DFT results

Q: What does AMSET without the carriers' screening of phonons (r2SCAN's bands fitted to HSE06's, without spin-orbit coupling) give for ordered Mg₂Ge₀.₅Si₀.₅ (R3̄m) (temperature: 300, bands: hse06, carriers: holes, doping: 19)?
A: The p-type Seebeck coefficient S (10¹⁹ cm⁻³, 300 K, AMSET) is 343 uV/K, the maximum p-type power factor at 300 K from AMSET is 38.2 μW/(cm K²), the p-type PF_max (AMSET, best axis, 300 K) is 38.4 μW/(cm K²), the AMSET peak σS² along the most favorable axis divided by σS² along the least favorable axis at equal p-type doping and 300 K is 1.0 and the figure of merit zT at 300 K and optimal hole doping, using an assumed value of κ_l is 0.74.